nitrogen-on-oxygen substitutional defect in InGaZnO4 (amorphous, low density, 5.53 g/cm³), charge +1, as N bonded to an O, with O bonded to Ga at 1.90 Å, and N bonded to Ga at 1.94 Å, Ga at 1.95 Å, Ga at 1.99 Å by r2SCAN (remark: a learned potential made the glass) => O–N bond length 1.454 Å, highest harmonic wavenumber of the defect with the host atoms frozen 901 1/cm, Bader partial charge on that oxygen -0.83 e, Bader partial charge on that nitrogen -0.92 e